{"compound": "K4AuICl2", "space_group": "P2/m", "method": "r²SCAN", "E_f [eV/atom]": -1.6}
{"compound": "KInSe₂", "space_group": "I-4m2", "method": "AK13", "mean clamped-ion dielectric constant": 4.422, "polarization-averaged long-wavelength refractive index": 2.103}
{"compound": "YTa₃Al₈", "space_group": "R3m", "method": "r²SCAN", "phonon-limited in-plane resistivity ρab at room temperature [micro-ohm cm]": 49.55, "e-ph resistivity at room temperature (I ∥ c) [micro-ohm cm]": 58.14, "EPC constant λ": 0.572, "electron mean free path at room temperature [nm]": 5.067}
{"compound": "Cs2SrGe2Se2S2", "space_group": "C2/m", "system": "on the lattice of Cs2SrSn2Se2S2", "method": "GGA-PBEsol", "remark": "doubtful", "static relative permittivity": 15}
{"compound": "diamond (carbon)", "method": "r²SCAN+rVV10", "unit-cell edge length a [Å]": 3.561, "theoretical density [g/cc]": 3.534, "mean nearest-neighbour (NN) spacing [Å]": 1.542, "smallest separation between any carbon atom and another atom [Å]": 1.542, "lab value": "a = 3.56 Å (diamond, 298 K), density 3.51 g/cm³ (diamond, type IIa)"}
{"compound": "ordered VSi₀.₅Ge₀.₅", "space_group": "P2₁", "method": "r²SCAN", "D(E) averaged from about 0.4 eV below to about 0.4 eV above EF [states/eV per atom]": 0.562, "frequency of the highest optical mode at Γ in the computed cell [cm^-1]": 448.4, "VGe–VSi mixing energy (P213 endmembers as reference) [meV/atom]": 10.82}
{"compound": "VPd₂Au", "space_group": "P4/mmm", "method": "HISS+SOC", "atomic volume [Å3/atom]": 15}
{"compound": "Cs₂LiRhF₆", "space_group": "P-3m1", "method": "DFT-LDA", "calculated minimum direct band gap [eV]": 2.230}